Simulation summary

- SnGeSTe (Pm), uniaxial [010] strain of -1.5%: DFT-PBEsol (remark: doubtful: the gap is so narrow that the bands may be inverted) electron effective mass m* 0.28 mₑ
- C2Cl4N3P (Cmcm), (001)-plane biaxial strain: -0.5%: rev-vdW-DF2 calculated minimum vertical band gap 3.529 eV
- LiHfCoGe (F-43m), cell parameters taken from LiHfIrGe: DFT-r2SCAN largest local spin magnetic moment μ_spin 0.000 Bohr magnetons, Poisson's ratio (Hill) 0.234, longitudinal wave velocity of the polycrystalline aggregate 4.258 km s⁻¹, transverse elastic wave velocity in the polycrystal 2.508 km s⁻¹, elastic Debye temperature θD 335.0 K
- Ti2Co3Al (P4/mmm), (001)-plane biaxial strain: -0.75%: TM net magnetic moment μ 0.3 μ_B/atom
- 4H-zinc(II) sulfide: DFT-r2SCAN directionally averaged hole effective mass (harmonic mean) 0.441 mₑ [observed: ZnS (phase not stated): hole mass = 0.58 m_e]
- Mn2AuCuN (P4/mmm): DFT-PBEsol near-Fermi-level density of states (DOS, window half-width ≈ 0.4 eV) 0.570 states/eV per atom, largest local spin magnetic moment μ_spin 3.038 Bohr magnetons, mL (most magnetic element) -0.004 Bohr magnetons
- CaMg3La2Pt4 (C222): SCAN calculated bandgap 0.0 eV
- Ni2GaS3 (Cm), Cm configuration: r2SCAN-L near-Fermi-level density of states (DOS, window half-width ≈ 0.4 eV) 0.525 states/eV per atom
- Sc2SbSe (Pmmn): PET-OMAD-S (machine-learned potential) lowest optical phonon frequency at Γ (imaginary shown as negative) 73.49 cm-1
- In2Al3As3Sb2 (Imm2), (001)-plane biaxial strain: +1%: DFT-r2SCAN calculated bandgap 0.8 eV
- Cs2PtBi2 (Cmcm), cell parameters taken from Cs2PtSb2: DFT-PBEsol (remark: doubtful: the gap is so narrow that the bands may be inverted) electron effective mass m* 0.15 mₑ
- Zn2CuGaSe4 (Fmm2): DFT-r2SCAN onset of the high-absorption region (α ≥ 10/μm) 2.324 eV, optical reflectivity at a wavelength of 589 nm 26.91 %, real part of the complex refractive index at 589 nm 3.139, imaginary refractive index (589 nm) 0.219, real part of the complex refractive index at 193 nm 2.388, imaginary refractive index (193 nm) 2.417
- NaPb4Ta3O12 (Im-3m), cell parameters taken from NaBa4Ta3O12: r2SCAN+rVV10 calculated minimum vertical band gap 2.712 eV
- AgAlSnO4 (I-4): DFT-PBEsol atomic volume 16 Å³/atom
- Nb7Sn (I4/mmm): DFT-r2SCAN lowest optical phonon frequency at Γ (imaginary shown as negative) 83.78 cm-1
- TiTa3Nb2Ru6 (P4mm): DFT-r2SCAN length of lattice vector a 3.069 Å, unit-cell edge length c 19.86 Å, volumetric mass density 12.27 g/cm^3, average distance from each atom to its closest neighbor 2.687 Å